When LiGeBr₃ (R3c, no. 161) is calculated with r2SCAN+rVV10, the E_f is -1.02 eV per atom. When the Hf-W-Re-Os compound Hf₂WRe₂Os (P4/mmm, no. 123) is calculated with DFT (r2SCAN), the E_f is -0.44 eV per atom.